According to TASK, substitutional aluminum (Al_In) near the interface in an amorphous Al₂O₃-on-In₃GaZn₂O₈ stack, both layers amorphous (0.1 Å from interface 1 on the amorphous Al₂O₃ side) (remark: one site in one model; shallow levels aren't counted) has a charge state stable throughout the band gap of amorphous In₃GaZn₂O₈ of 0.00 e.
At the r2SCAN+rVV10//rev-vdW-DF2 level, CH₃C(CH₃)N* → CH₃C(CH₂)N* + H* on the Si-terminated (10-11) surface of hexagonal MoSi₂ (remark: not checked against measurements) shows a reaction energy for separately adsorbed reactants and products of 0.08 eV.
At the HSE06 level, the N-vacancy pair (N_{O}–Va_{O}) in sapphire (Al₂O₃) (charge +2, spin 1/2, about C1 symmetry, nucleus: Al with 4 O at 1.75 to 1.96 Å and 1 N at 1.86 Å, 1.86 Å from the atom with the most spin) (remark: the isotropic part lacks core polarization) shows an isotropic component of the aluminum-27 hyperfine interaction of -31.8 MHz and a ²⁷Al anisotropic hyperfine constant b (A∥ = a + 2b) of 1.05 MHz.
At the LAK + defect scattering theory level, an O substitutional on Si (O_{Si}) in OsSi (space group Pm-3m, No. 221) (remark: not checked against measurements; spin-orbit coupling would change it) shows a specific residual resistivity (dilute limit) of 13.3 μΩ cm per at.%.
According to HSE06 at r2SCAN's lattice, the Ge-H pair (Ge_{Si}–Hᵢ) in 4H-SiC (space group P6₃mc, No. 186) (4H polytype, charge +1, Cs symmetry, local vibrational mode: the highest of 2, mainly a stretch of C-H) has a harmonic vibrational wavenumber of 2770 cm^-1.
At the HSE06 on r2SCAN geometries level, a Zn atom (with a share of the trapped electrons; neighbours O at 1.95, 2.09 and 2.10 Å; nearest metal Zn at 2.46 Å; 3.05 Å from the defect) at interstitial H (charge -1; as a hydroxyl; nearest metals Zn at 2.5 Å, Zn at 2.6 Å, Zn at 2.7 Å, Zn at 3.0 Å and Zn at 3.0 Å) in amorphous Ga-Zn mixed oxide with a molar Ga-to-Zn ratio of 1:5 (remark: such values missed their lab check; a learned potential made the glass; it may ionize in a larger cell; metals trap two of the electrons, and in HSE06 such forms are almost never as stable as charge +1) shows a ⁶⁷Zn quadrupolar coupling constant C_Q of -17.4 MHz and an electric-field-gradient (EFG) asymmetry η of 0.77.
According to CCSD(T)//ωB97X-D3(BJ), the gas-phase oxidative addition of CH₃CH₂I to RhCl(CO) to form Rh(C₂H₅)ClI(CO) (remark: the same calculation in ωB97M-V missed its lab check on activation energies; backside and radical paths weren't searched; its basis overbinds saddles with such heavy atoms, so the barrier is probably too low) has an activation enthalpy ΔH‡ at 298 K for the triplet pathway from isolated reactants of 18.7 kJ/mol.
According to r2SCAN + T-matrix and Boltzmann transport, a Pb substitutional on Ga (Pb_{Ga}) in zincblende GaAs (space group F-43m, No. 216) (N_defect = 1e20 cm^-3, charge state +1, free-carrier scattering omitted) (remark: this method missed its lab check on dopants that give free carriers) has a mean inverse phonon lifetime at 0.5 THz from the defect mass difference alone of 0.047 ns⁻¹, a mean inverse phonon lifetime at 1 THz from the defect mass difference alone of 1.3 ns⁻¹, a mean inverse phonon lifetime at 1.5 THz from the defect mass difference alone of 33 ns⁻¹, a mean inverse phonon lifetime at 2 THz from the defect mass difference alone of 62 ns⁻¹, a mean inverse phonon lifetime at 3 THz from the defect mass difference alone of 26 ns⁻¹ and a mean inverse phonon lifetime at 4 THz from the defect mass difference alone of 10 ns⁻¹.
At the HSE06 level, the Al-Al pair (Al_{Si}–Al_{Si}) in diamond cubic Si (space group Fd-3m, No. 227) (charge -1, spin 1/2, about D3d symmetry, nucleus: Si with 3 Si at 2.34 to 2.35 Å and 1 Al at 2.40 Å, 2.4 Å from the atom with the most spin, mean of 6 alike) (remark: the isotropic part lacks core polarization) shows an eigenvalue of A(²⁹Si) closest to zero of -6.13 MHz, an intermediate-magnitude principal value of the ²⁹Si hyperfine tensor of -6.83 MHz and a ²⁹Si A-tensor eigenvalue of greatest magnitude of -14.8 MHz.
According to CCSD(T)//ωB97X-D3(BJ), dissociative ionization of gaseous LaOBr into LaO + Br⁺ + 2 e⁻ by electron impact (remark: not checked against measurements) has a thermochemical threshold at 0 K of 15.87 eV.
At the r2SCAN ΔSCF level, an O atom (neighbours Ga at 1.84 Å (which has 4 O), Ga at 1.87 Å (5 O), Zn at 2.08 Å (4 O), Zn at 2.17 Å (5 O); 2.47 Å from the defect) at an O vacancy (charge +2; the missing O was bonded to 3 Ga; nearest metals Ga at 2.4 Å, Ga at 2.5 Å, Ga at 2.6 Å, Ga at 2.8 Å and Zn at 3.0 Å) in amorphous Ga-Zn mixed oxide with a molar Ga-to-Zn ratio of 2:1 (remark: not checked against measurements; a learned potential made the glass; includes a lasting rearrangement of the glass; without the cell's charged background, about 0.2 eV higher per unit of positive charge) shows an O 1s core-level shift (CLS) from the mean O binding energy in the pristine film of 0.01 eV.
At the ωB97X-D3(BJ) level, gaseous AlMeBr2⁺ (doublet, cation of: dibromo(methyl)aluminium) shows an Al–C distance of 1.902 Å, an Al–Br interatomic distance (central atom to ligand) of 2.291 Å, an angle Br-Al-Br of 79 °, a smallest ∠(Br–Al–C) of 140 ° and a maximum bond angle θ(Br-Al-C) of 141 °.
According to r2SCAN+rVV10, P42/nmc tetragonal Hf₀.₅Zr₀.₅O₂, Y on 6.25% of cation sites, compensating O vacancies on 1.56% of O sites (epitaxially strained to the (111) plane of the polar phase at 0% biaxial strain, in its own lowest-energy orientation, single Hf₁₅Zr₁₅Y₂O₆₃ SQS) has a theoretical density of 8.111 g cm⁻³ and an effective polar-mode frequency of 205 cm^-1.
At the DD-r2SCAN level, Cl on S's site next to interstitial H in zinc-blende ZnS (space group F-43m) (in its lowest form at each charge) (remark: not checked against measurements) shows a lowest principal elastic dipole moment at charge 0 (positive sign: defect expands the lattice) of -0.1 eV, a median of the three elastic dipole tensor eigenvalues for the defect with charge 0 (positive when the crystal tends to expand) of 6.5 eV and a largest eigenvalue of the defect force-dipole tensor at charge 0 (positive when the defect expands the lattice) of 6.5 eV.
At the r2SCAN+rVV10 level, the reaction TiCl3* → TiCl2* + Cl* (further dissociation; following TiCl4 → TiCl3* + Cl*; the grafted Ti is bonded to three Rh of the surface) on pristine Rh(111) surface (0.99 nm² simulation cell) (remark: r2SCAN+rVV10's magnetism here may be an artefact) shows a zero-point correction to the activation barrier of -0.01 eV and a change in the calculated reaction energy on including ZPE of 0.00 eV.
At the r2SCAN+rVV10//rev-vdW-DF2 level, atomic O on CH₂CHCH₂-precovered Mo(110) (2.7 CH₂CHCH₂/nm²) (periodic surface cell of 1.12 square nanometres) (remark: the same calculation in rev-vdW-DF2 missed its lab check on clean surfaces) shows a formation energy relative to H₂O(g) and H₂(g) of -1.94 eV and a ΔE_ads relative to the clean surface (positive = weaker adsorption) of -0.03 eV.